Computed values

Ag4Hg2SiGeSe4Te4 (C2) by PET-OMAD-S (machine-learned potential) -> volume 28 Å³ per atom
HfAu4Hg (C2/m) by BEEF-vdW (remark: doubtful: it relaxed to a cell whose proportions differ from the given one's by over 8%) -> volume 20 Å³ per atom
Zn₅STe₄ (#44) by DFT (PBEsol) -> volume 26 Å³ per atom
CaFePN (#129) by r2SCAN+rVV10 -> volume 13 Å³ per atom